{"formula": "indium gallium oxide (amorphous, 1 In per 1 Ga)", "case": "In atom (bonded to 6 O; to 5 O without the defect; 2.53 Å from the defect) at interstitial H (charge -1; as a hydroxyl; nearest metals In at 2.5 Å, In at 2.5 Å, In at 2.6 Å, In at 2.8 Å and Ga at 3.0 Å)", "xc": "DFT-r2SCAN", "remark": "such values missed their lab check, which had only other elements; a learned potential made the glass; metals trap two of the electrons, and in HSE06 such forms are almost never as stable as charge +1; includes a lasting rearrangement of the glass", "quadrupole coupling C_Q of ¹¹⁵In [MHz]": 237, "field-gradient asymmetry η": 0.72}
{"formula": "amorphous oxide with a metal composition of In:Ga:Zn = 2:1:3", "case": "In atom (bonded to 6 O; 3.33 Å from the defect) at interstitial H (charge -1; as H on metal; nearest metals In at 1.8 Å, Ga at 1.9 Å, Zn at 2.5 Å, Zn at 3.2 Å and In at 3.3 Å)", "xc": "DFT-r2SCAN", "remark": "such values missed their lab check, which had only other elements; a learned potential made the glass; usually not the lowest form at this charge; includes a lasting rearrangement of the glass", "quadrupole coupling C_Q of ¹¹⁵In [MHz]": -192, "field-gradient asymmetry η": 0.72}
{"formula": "indium zinc oxide (amorphous, 5 In per 1 Zn)", "case": "In atom (bonded to 6 O; to 5 O without the defect; 2.80 Å from the defect) at interstitial H (charge +1; as a hydroxyl; nearest metals Zn at 2.5 Å, Zn at 2.5 Å, In at 2.7 Å, In at 2.7 Å and In at 2.8 Å)", "xc": "LAK on r2SCAN geometries", "remark": "such values missed their lab check, which had only other elements; a learned potential made the glass", "quadrupole coupling C_Q of ¹¹⁵In [MHz]": 176}
{"formula": "In2O3 (amorphous)", "case": "In atom (bonded to 5 O; 3.56 Å from the defect) at an O vacancy (charge +2; the missing O was bonded to 4 In; nearest metals In at 2.5 Å, In at 2.5 Å, In at 2.5 Å, In at 2.7 Å and In at 3.5 Å)", "xc": "DFT-r2SCAN", "remark": "such values missed their lab check, which had only other elements; a learned potential made the glass", "quadrupole coupling C_Q of ¹¹⁵In [MHz]": 245, "field-gradient asymmetry η": 0.07}
{"formula": "amorphous In-Ga oxide (In:Ga = 1:2)", "case": "In atom (bonded to 6 O at 2.05 to 2.62 Å), defect-free, quenched sample 3", "xc": "r2SCAN with semicore states", "remark": "such values missed their lab check, which had only other elements; a learned potential made the glass", "quadrupole coupling C_Q of ¹¹⁵In [MHz]": 427}
{"formula": "amorphous In-Ga-Zn oxide (In:Ga:Zn = 3:2:1)", "case": "In atom (with a share of the trapped electrons; neighbours O at 2.15, 2.23, 2.23 and 2.33 Å; nearest metal Zn at 2.97 Å; 1.74 Å from the defect) at an O vacancy (charge 0; the missing O was bonded to 1 In, 1 Ga and 2 Zn; nearest metals In at 1.7 Å, Zn at 1.9 Å, Zn at 2.2 Å, Ga at 2.6 Å and In at 3.6 Å)", "xc": "LAK on r2SCAN geometries", "remark": "such values missed their lab check, which had only other elements; a learned potential made the glass; includes a lasting rearrangement of the glass", "quadrupole coupling C_Q of ¹¹⁵In [MHz]": -196, "field-gradient asymmetry η": 0.19}
{"formula": "amorphous In-Ga-Zn oxide (In:Ga:Zn = 3:1:1)", "case": "In atom (bonded to 5 O; to 4 O without the defect; 2.99 Å from the defect) at interstitial H (charge -1; as a hydroxyl; nearest metals Ga at 2.4 Å, Ga at 2.4 Å, In at 3.0 Å, In at 3.0 Å and Zn at 3.3 Å)", "xc": "DFT-r2SCAN", "remark": "such values missed their lab check, which had only other elements; a learned potential made the glass; metals trap two of the electrons, and in HSE06 such forms are almost never as stable as charge +1; includes a lasting rearrangement of the glass", "quadrupole coupling C_Q of ¹¹⁵In [MHz]": -253, "field-gradient asymmetry η": 0.82}
{"formula": "amorphous In-Ga oxide (In:Ga = 2:1)", "case": "In atom (bonded to 6 O; 3.78 Å from the defect) at an O vacancy (charge 0; the missing O was bonded to 1 In and 2 Ga; nearest metals Ga at 1.7 Å, Ga at 2.0 Å, In at 2.4 Å, In at 2.9 Å and Ga at 3.7 Å)", "xc": "HSE06 on r2SCAN geometries", "remark": "such values missed their lab check, which had only other elements; a learned potential made the glass; it may ionize in a larger cell", "quadrupole coupling C_Q of ¹¹⁵In [MHz]": 232}
{"formula": "amorphous In-Ga-Zn oxide (In:Ga:Zn = 4:1:1)", "case": "In atom (bonded to 6 O; 3.51 Å from the defect) at an O vacancy (charge +2; the missing O was bonded to 2 In and 1 Ga; nearest metals In at 2.5 Å, Ga at 2.6 Å, In at 2.6 Å, In at 3.2 Å and In at 3.5 Å)", "xc": "LAK on r2SCAN geometries", "remark": "such values missed their lab check, which had only other elements; a learned potential made the glass", "quadrupole coupling C_Q of ¹¹⁵In [MHz]": 92}
{"formula": "indium zinc oxide (amorphous, 2 In per 1 Zn)", "case": "In atom (bonded to 5 O at 2.06 to 2.15 Å), defect-free, quenched sample 7", "xc": "r2SCAN with semicore states", "remark": "such values missed their lab check, which had only other elements; a learned potential made the glass", "quadrupole coupling C_Q of ¹¹⁵In [MHz]": 230}
{"formula": "amorphous In-Zn oxide (In:Zn = 1:1)", "case": "In atom (neighbours O at 2.13, 2.15, 2.21, 2.22 and 2.28 Å; H at 1.93 Å; nearest metal Zn at 3.13 Å; 1.92 Å from the defect) at an O vacancy holding one H (charge +1; as H on metal; the missing O was bonded to 3 In; nearest metals In at 1.9 Å, In at 2.3 Å, In at 2.6 Å, Zn at 3.3 Å and Zn at 3.3 Å)", "xc": "DFT-r2SCAN", "remark": "such values missed their lab check, which had only other elements; a learned potential made the glass; includes a lasting rearrangement of the glass", "quadrupole coupling C_Q of ¹¹⁵In [MHz]": 148, "field-gradient asymmetry η": 0.40}
{"formula": "amorphous oxide with a metal composition of In:Ga:Zn = 2:3:1", "case": "In atom (bonded to 4 O; to 5 O without the defect; 2.87 Å from the defect) at an O vacancy (charge +2; the missing O was bonded to 2 In and 2 Ga; nearest metals Ga at 2.4 Å, In at 2.5 Å, Ga at 2.6 Å, In at 2.9 Å and In at 3.6 Å)", "xc": "HSE06 on r2SCAN geometries", "remark": "such values missed their lab check, which had only other elements; a learned potential made the glass", "quadrupole coupling C_Q of ¹¹⁵In [MHz]": 327}
{"formula": "amorphous oxide with a metal composition of In:Ga:Zn = 5:1:6", "case": "In atom (bonded to 5 O; 3.37 Å from the defect) at an O vacancy with one H 2.4 Å away (charge -1; as H on metal; the missing O was bonded to 1 In and 2 Zn; the metals nearest to the vacant site are Zn at 1.5 Å, Zn at 1.6 Å, In at 2.4 Å, Zn at 2.8 Å and Zn at 2.9 Å)", "xc": "DFT-r2SCAN", "remark": "such values missed their lab check, which had only other elements; a learned potential made the glass; it may ionize in a larger cell; metals trap two of the electrons, and in HSE06 such forms are almost never as stable as charge +1", "quadrupole coupling C_Q of ¹¹⁵In [MHz]": 277, "field-gradient asymmetry η": 0.20}
{"formula": "amorphous In-Ga-Zn oxide (In:Ga:Zn = 10:1:1)", "case": "In atom (bonded to 6 O; 3.64 Å from the defect) at an O vacancy with one H 2.5 Å away (charge -1; as H on metal; the missing O was bonded to 2 In and 1 Ga; the metals nearest to the vacant site are In at 1.4 Å, Ga at 1.6 Å, In at 2.2 Å, In at 3.2 Å and In at 3.5 Å)", "xc": "HSE06 on r2SCAN geometries", "remark": "such values missed their lab check, which had only other elements; a learned potential made the glass; metals trap two of the electrons, and in HSE06 such forms are almost never as stable as charge +1", "quadrupole coupling C_Q of ¹¹⁵In [MHz]": -211}
{"formula": "indium zinc oxide (amorphous, 1 In per 2 Zn)", "case": "In atom (bonded to 5 O; to 6 O without the defect; 2.51 Å from the defect) at an O vacancy holding one H (charge +1; as H on metal; the missing O was bonded to 3 In and 2 Zn; nearest metals Zn at 1.9 Å, In at 2.1 Å, In at 2.5 Å, In at 2.7 Å and Zn at 2.7 Å)", "xc": "LAK on r2SCAN geometries", "remark": "such values missed their lab check, which had only other elements; a learned potential made the glass", "quadrupole coupling C_Q of ¹¹⁵In [MHz]": -213}
{"formula": "indium zinc oxide (amorphous, 1 In per 3 Zn)", "case": "In atom (bonded to 5 O; 3.29 Å from the defect) at an O vacancy with one H 2.4 Å away (charge -1; as H on metal; the missing O was bonded to 1 In and 3 Zn; the metals nearest to the vacant site are In at 1.7 Å, Zn at 1.8 Å, Zn at 2.0 Å, Zn at 2.3 Å and In at 3.3 Å)", "xc": "DFT-r2SCAN", "remark": "such values missed their lab check, which had only other elements; a learned potential made the glass; it may ionize in a larger cell; metals trap two of the electrons, and in HSE06 such forms are almost never as stable as charge +1", "quadrupole coupling C_Q of ¹¹⁵In [MHz]": 319, "field-gradient asymmetry η": 0.62}
{"formula": "indium zinc oxide (amorphous, 1 In per 5 Zn)", "case": "In atom (bonded to 5 O; 3.58 Å from the defect) at an O vacancy (charge +2; the missing O was bonded to 4 Zn; nearest metals Zn at 1.9 Å, Zn at 2.2 Å, Zn at 2.5 Å, Zn at 2.5 Å and Zn at 3.3 Å)", "xc": "LAK on r2SCAN geometries", "remark": "such values missed their lab check, which had only other elements; a learned potential made the glass", "quadrupole coupling C_Q of ¹¹⁵In [MHz]": -166}
{"formula": "amorphous oxide with a metal composition of In:Ga:Zn = 2:1:1", "case": "In atom (bonded to 6 O at 2.04 to 2.53 Å), defect-free, quenched sample 8", "xc": "r2SCAN with semicore states", "remark": "such values missed their lab check, which had only other elements; a learned potential made the glass", "quadrupole coupling C_Q of ¹¹⁵In [MHz]": -289}
{"formula": "indium gallium oxide (amorphous, 3 In per 1 Ga)", "case": "In atom (bonded to 6 O at 2.10 to 2.32 Å), defect-free, quenched sample 8", "xc": "LAK on r2SCAN geometries", "remark": "such values missed their lab check, which had only other elements; a learned potential made the glass", "quadrupole coupling C_Q of ¹¹⁵In [MHz]": 181}
{"formula": "amorphous In-Ga-Zn oxide (In:Ga:Zn = 1:3:2)", "case": "In atom (bonded to 5 O; 3.94 Å from the defect) at an O vacancy (charge +2; the missing O was bonded to 1 In, 1 Ga and 2 Zn; nearest metals Ga at 2.0 Å, Zn at 2.1 Å, Zn at 2.5 Å, In at 2.7 Å and Ga at 3.5 Å)", "xc": "HSE06 on r2SCAN geometries", "remark": "such values missed their lab check, which had only other elements; a learned potential made the glass; includes a lasting rearrangement of the glass", "quadrupole coupling C_Q of ¹¹⁵In [MHz]": 213}
{"formula": "indium gallium oxide (amorphous, 1 In per 5 Ga)", "case": "In atom (with a share of the trapped electrons; neighbours O at 2.10, 2.16 and 2.24 Å; nearest metal Ga at 2.64 Å; 1.35 Å from the defect) at an O vacancy (charge 0; the missing O was bonded to 1 In and 2 Ga; nearest metals In at 1.4 Å, Ga at 1.5 Å, Ga at 2.5 Å, In at 3.4 Å and Ga at 3.6 Å)", "xc": "HSE06 on r2SCAN geometries", "remark": "such values missed their lab check, which had only other elements; a learned potential made the glass", "quadrupole coupling C_Q of ¹¹⁵In [MHz]": 329, "field-gradient asymmetry η": 0.82}
{"formula": "amorphous oxide with a metal composition of In:Ga:Zn = 3:1:2", "case": "In atom (bonded to 6 O; 3.25 Å from the defect) at interstitial H (charge -1; as H on metal; nearest metals Zn at 1.7 Å, In at 1.9 Å, In at 2.2 Å, In at 2.8 Å and In at 3.2 Å)", "xc": "HSE06 on r2SCAN geometries", "remark": "such values missed their lab check, which had only other elements; a learned potential made the glass; usually not the lowest form at this charge", "quadrupole coupling C_Q of ¹¹⁵In [MHz]": 209}